Calculated properties

| Formula | Symmetry | Case | Theory | Remark | E_surf [J/m2] |
|---|---|---|---|---|---|
| SrAuIn | Pnma | (100) surface, 3.8 Å film | HSE06 | doubtful: it includes the strain energy of another functional's geometry | 0.8 |
| Ti3Mo2Pt(0 1 0) surface | Cmmm | 19.9 Å film | GGA-PBEsol | - | 2.4 |